MnPt4Cu3 (#139) by DFT-r2SCAN → bulk modulus K 204 GPa
Pt5CdAs (#123), (112) face by DFT-r2SCAN → WF 5.13 eV
Sb(N3)3 (#2) by DFT-HSE06 → calculated minimum vertical gap between the valence and conduction bands 3.32 eV, calculated band gap including spin-orbit coupling 3.22 eV
Ag8Cd16Al7HfO32 (#121) by DFT-r2SCAN → enthalpy of formation -1.65 eV atom⁻¹
CeCuSi2 (#63) by DFT-r2SCAN → cell volume per atom 18.0 Å³/atom
CrCd4Zn3Sn8Sb16 (#82) by r2SCAN+rVV10 → magnetic moment per atom 0.12 μ_B/atom
Ni2FeSe4 (#12) by DFT-r2SCAN → volumetric mass density 6.50 g/cm3, energy above the convex hull of competing phases 48 meV/atom, cohesion energy 3.78 eV atom⁻¹, Fermi-level density of states 0.44 per eV per atom
Mg2ZnO3 (Immm) by HSE06 with spin-orbit coupling where it matters, over all directions → CBM effective mass 0.33 mₑ
Sc2HfS4 (#65), (010) face by r2SCAN+rVV10 → surface energy per unit area 0.75 J m⁻²
La3Pt2Cu (#62) by DFT-r2SCAN → enthalpy of formation -0.89 eV atom⁻¹
SrMg2N2 (#164) by DFT-HSE06 → cell volume per atom 14.2 Å³/atom
Zr7Se (#225) by DFT-r2SCAN → enthalpy of formation -0.13 eV atom⁻¹